First-principles data

Within r2SCAN meta-GGA, the (0001) surface of Hf2CSe [P63/mmc] is found to have a work function of 5.09 eV.
Within r2SCAN meta-GGA, a (111)-oriented Au2CdSn surface [No. 11] is found to have a work function of 4.32 eV.
a (231)-oriented MnIr4 surface [No. 87] was studied in r2SCAN meta-GGA, where its work function equals 4.84 eV.
Within r2SCAN meta-GGA, a (110)-oriented α-Ta3P surface is found to have a work function of 3.49 eV.
Within r²SCAN+rVV10, a (211)-oriented YIrCu surface [No. 74] is found to have a work function of 3.70 eV.
Within r2SCAN meta-GGA, a (001)-oriented SrAu2In2 surface [No. 62] is found to have a work function of 3.22 eV.
a (112)-oriented CaAg2Au surface [No. 139] was studied in r2SCAN meta-GGA, where its work function equals 3.40 eV.
Within DFT (PBEsol), the (010) surface of Ca2In [Pnma] is found to have a work function of 3.23 eV.
Within r2SCAN meta-GGA, a (411)-oriented Ti5GaSb2 surface [No. 140] is found to have a work function of 3.85 eV.
The (20-1) surface of Sc5Cu2 [C2/c] was studied in r2SCAN meta-GGA, where its work function equals 3.43 eV.
a (103)-oriented RbCu4Se3 surface [No. 123] was studied in r2SCAN meta-GGA, where its work function equals 3.92 eV.
Within r2SCAN meta-GGA, a (110)-oriented Tl2AsSe surface [No. 123] is found to have a work function of 4.73 eV.